Within r²SCAN+rVV10, a C atom (in C3H9HfNO; bonded to 3 H and N) of the adsorbed product of the step (O)2Hf(NEtMe)2* + H2O → (O)2Hf(NEtMe)(OH)* + HNEtMe (earlier: Hf(NEtMe)4 binds at O-H and loses NEtMe as HNEtMe, then the grafted group loses NEtMe as HNEtMe to another O-H) on amorphous SiO2 with 4.1 OH groups/nm² (coverage = 0.69/nm2) (remark: one small patch, and a learned potential made the glass; the surface is metastable, as it has a lower form; the product may have lower forms) is found to have a shortest C–H bond length of 1.09 Å, a longest C–H bond length of 1.10 Å, a C-N bond distance of 1.46 Å and a height relative to the topmost heavy atom of the surface before adsorption of -0.5 Å.
Within r²SCAN+rVV10, a C atom (bonded to 3 H and Si; C-Si 1.90 Å) of intact adsorbed SiMe4 on O-precovered Ru(0001) (0.25 ML, hcp sites, 2×2) (coverage = 0.99/nm2) is found to have a shortest C–H bond length of 1.09 Å, a longest C–H bond length of 1.12 Å and a height relative to the topmost heavy atom of the surface before adsorption of 1.5 Å.